Computed values

Cr3O4 (space group Immm) by r2SCAN+U => highest magnetic moment on any atom 2.71 μ_B, μ_0M_s 0.00 T, unsigned degree of spin polarisation at E_F 0.0 %, magnetic energy difference ΔE = E_other − E_FM (lowest-energy other order) -88 meV per magnetic atom
monoclinic AgTcO(PO₄) (space group C2/c, no. 15) by r²SCAN => highest magnetic moment on any atom 1.43 μ_B, μ_0M_s 0.00 T, magnetic energy difference ΔE = E_other − E_FM (lowest-energy other order) -236 meV per magnetic atom
CaMnF4 (space group I4/mcm) by r2SCAN+U => highest magnetic moment on any atom 4.28 μ_B, μ_0M_s 0.00 T, magnetic energy difference ΔE = E_other − E_FM (lowest-energy other order) -3 meV per magnetic atom
Li2Mn3S4 (space group I-42m) by GGA-PBE => highest magnetic moment on any atom 3.75 μ_B, μ_0M_s 0.00 T